* HfLi₂NiO₄ in P2/m: r²SCAN+U bulk modulus B 118 GPa
* InS in P6₃/mmc: r²SCAN+rVV10 bulk modulus B 32 GPa
* N₆Y₂Zr₃ in C2/m: DFT (r2SCAN) bulk modulus B 177 GPa
* LiAgAl2Te4 in I-4: r²SCAN+rVV10 bulk modulus B 40 GPa
* O₆UW in R-3: r²SCAN+U bulk modulus B 34 GPa
* Cu₂Na₂SSe in P-6m2: r²SCAN+rVV10 bulk modulus B 50 GPa
* layered LiCoO2 in R-3m: r²SCAN+U+rVV10 bulk modulus B 169 GPa [measured: bulk modulus 149 GPa]
* AlB₂ in P6/mmm: DFT (PBEsol) bulk modulus B 191 GPa [measured: bulk modulus 170 GPa]
* 2H-Te₂V: r²SCAN+D4 bulk modulus B 32 GPa
* HLi₂O₂V in P-3m1: DFT (r2SCAN) bulk modulus B 89 GPa
* BaBiSnZn in I4/mmm: r²SCAN+rVV10 bulk modulus B 39 GPa
* Bi2HfO4Se in P21/c: r²SCAN+rVV10 bulk modulus B 118 GPa
* CdCsRbSnTe₄ in P-42c: r²SCAN+rVV10 bulk modulus B 20 GPa
* MnO₆Pb₂Te in R3: r²SCAN+U bulk modulus B 100 GPa
* HfWCo2Si2 in P-4m2: DFT (r2SCAN) bulk modulus B 207 GPa
* FePd₆ in C2/m: DFT (r2SCAN) bulk modulus B 185 GPa